When an O atom (neighbours Ga at 1.81 Å (which has 4 O), Zn at 1.99 Å (4 O), In at 2.04 Å (3 O); 2.85 Å from the defect) at an O vacancy holding one H (charge 0; as H on metal; the missing O was bonded to 2 In and 1 Ga; nearest metals Ga at 1.7 Å, In at 1.9 Å, Ga at 3.3 Å, In at 3.4 Å and Zn at 3.7 Å) in low-density amorphous InGaZnO<sub>4</sub> (4.75 g/cm³) is calculated with LAK on r²SCAN geometries (remark: a learned potential made the glass; this form is never the stable one in HSE06), the site-projected s spin magnetisation (PAW sphere) is 0.007 electrons and the p-orbital spin population in the atom's PAW sphere is 0.079 electrons.